Calculated properties

formula & space group & system & method & remark & result & experiment \\
\hline
Hf3Se & Cmcm & Nb substituting for Hf (15-fold site), 1 in 18 & GGA-PBEsol & - & density of electronic states g(E) within roughly 0.4 eV on either side of the Fermi level 0.657 states/eV per atom & - \\
Rh2MoWO10 & Pmm2 & - & r²SCAN & doubtful: the cell and its end members may not have kept one structure & mixing energy relative to RhMoO5 and RhWO5 in the Pmma structure -0.703 meV/atom & - \\
NbTa5W3 & Imm2 & - & MACE-MPA-0 (machine-learned potential) & - & S-wave velocity of the polycrystalline material 2.108 km/s; θD from elastic constants 272.7 K & - \\
HfZr2 & P6/mmm & (10-11)-oriented surface, 10.0 Å thick film & HSE & - & theoretical band gap 0.00 eV & bulk HfZr2 (phase not stated): band gap = 0 eV (a metal, no gap) \\